Simulation summary

DFT (r2SCAN) run on β-N₄Si₃, substitutional Pd impurity at the Si site, total magnetization (μB): 3 for q = -1, 2 for q = -2 (remark: the spin is unsure; such values missed their lab check) finished: structural relaxation energy of the q = -1 state from the atomic positions of the q = -2 state = 0.68 eV, Huang-Rhys parameter for charge state -1, from the relaxed geometry of charge state -2 = 19, ħΩ (charge -1, -1/-2 configuration coordinate) = 27 meV, structural relaxation energy of the q = -2 state from the atomic positions of the q = -1 state = 0.66 eV, Huang-Rhys parameter for charge state -2, from the relaxed geometry of charge state -1 = 19, ħΩ (charge -2, -1/-2 configuration coordinate) = 27 meV
DD-r2SCAN run on HfO₂ in Pca2₁, substitutional Ta impurity at the Hf site, total magnetic moment 1 μB for q = -2 and 0 μB for q = -3, metastable configuration at q = -3 (remark: one charge is never the lowest (negative U); such values missed their lab check) finished: structural relaxation energy of the q = -2 state from the atomic positions of the q = -3 state = 1.28 eV, Huang-Rhys parameter for charge state -2, from the relaxed geometry of charge state -3 = 48, ħΩ (charge -2, -2/-3 configuration coordinate) = 22 meV, structural relaxation energy of the q = -3 state from the atomic positions of the q = -2 state = 1.15 eV, Huang-Rhys parameter for charge state -3, from the relaxed geometry of charge state -2 = 55, ħΩ (charge -3, -2/-3 configuration coordinate) = 17 meV
DD-r2SCAN run on quartz (O₂Si) in P3₂21, substitutional P impurity at the O site, total magnetization (μB): 1 for q = 0, 0 for q = -1 (remark: such values missed their lab check) finished: structural relaxation energy of the q = 0 state from the atomic positions of the q = -1 state = 1.03 eV, Huang-Rhys parameter for charge state 0, from the relaxed geometry of charge state -1 = 19, ħΩ (charge 0, 0/-1 configuration coordinate) = 44 meV, structural relaxation energy of the q = -1 state from the atomic positions of the q = 0 state = 1.03 eV, Huang-Rhys parameter for charge state -1, from the relaxed geometry of charge state 0 = 18, ħΩ (charge -1, 0/-1 configuration coordinate) = 45 meV
hybrid DFT (HSE06) run on Si, pair made of a substitutional In impurity and a Si vacancy, total magnetization (μB): 2 for q = -1, 1 for q = -2 (remark: it has rearranged away from the named sites; the spin is unsure; such values missed their lab check) finished: structural relaxation energy of the q = -1 state from the atomic positions of the q = -2 state = 0.04 eV, Huang-Rhys parameter for charge state -1, from the relaxed geometry of charge state -2 = 1.7, ħΩ (charge -1, -1/-2 configuration coordinate) = 25 meV, structural relaxation energy of the q = -2 state from the atomic positions of the q = -1 state = 0.04 eV, Huang-Rhys parameter for charge state -2, from the relaxed geometry of charge state -1 = 1.7, ħΩ (charge -2, -1/-2 configuration coordinate) = 24 meV